Calculated properties

RbTmO2 (space group R-3m), F on O's site, in the growth that favours it most | r2SCAN with HSE06 band edges (remark: further charges may be stable) | E_f(q = +1, EF = E_VBM): -2.41 eV | E_f(q = 0, EF = E_VBM): 2.71 eV